Simulation summary

[LAK + Boltzmann transport with a constant mean free path] SrPtIn4 (Cmcm), r2SCAN structure, axes a < c < b (remark: not checked against measurements): transverse orbital magnetoresistance Δρ/ρ (averaged over three axes, with field times mean free path at 100 T nm) = 3.3 %, transverse orbital magnetoresistance Δρ/ρ (averaged over three axes, with field times mean free path at 1000 T nm) = 62 %, longitudinal orbital magnetoresistance Δρ/ρ (averaged over three axes, with field times mean free path at 100 T nm) = 1.1 %, longitudinal orbital magnetoresistance Δρ/ρ (averaged over three axes, with field times mean free path at 1000 T nm) = 18 %
[PBEsol + Boltzmann transport with a constant mean free path] HfCo3B2 (P6/mmm), r2SCAN structure (remark: not checked against measurements; the lattice has imaginary phonons at 295 K in one or more functionals): transverse orbital magnetoresistance Δρ/ρ (averaged over three axes, with field times mean free path at 100 T nm) = 2.1 %, transverse orbital magnetoresistance Δρ/ρ (averaged over three axes, with field times mean free path at 1000 T nm) = 41 %, longitudinal orbital magnetoresistance Δρ/ρ (averaged over three axes, with field times mean free path at 100 T nm) = 1.1 %, longitudinal orbital magnetoresistance Δρ/ρ (averaged over three axes, with field times mean free path at 1000 T nm) = 17 %